First-principles data

r²SCAN+U predicts that Li2NiCoO4 (P-1, triclinic) has a volume per atom of 8 A^3/atom. r²SCAN gives BaPd2Se3 (P212121) a volume per atom of 27 A^3/atom. HSE06+D3 gives AlTe (R3m) a volume per atom of 29 A^3/atom. r²SCAN gives Ca2Ir3Ge5 (C2/c, monoclinic) a volume per atom of 18 A^3/atom.